According to r2SCAN+rVV10 with HSE06 band edges, Pa-3 RuS2(100) on Cmcm Sr3Sn2O7(100) has an Ev(RuS₂) - Ev(Sr₃Sn₂O₇) of 1.32 eV and an Ec(RuS₂) - Ec(Sr₃Sn₂O₇) of -1.06 eV.
At the r2SCAN+rVV10 with HSE06 band edges level, orthorhombic SrBi₂Ta₂O₉(100)/cubic Mg₂Ge(111) shows an Ev(SrBi₂Ta₂O₉) - Ev(Mg₂Ge) of -3.31 eV and an Ec(SrBi₂Ta₂O₉) - Ec(Mg₂Ge) of 0.00285 eV.